DFT results

Calculations on Cr2CN (space group C2/m) (2 + 2 superlattice) with DFT (r2SCAN) yield a density of 6.596 g/cm³, a mean distance to the nearest neighbour of 2.023 Å, a lattice constant a of 4.684 Å, a lattice constant b of 2.704 Å, a lattice constant c of 10.34 Å and a β of the conventional cell of 90.00 °.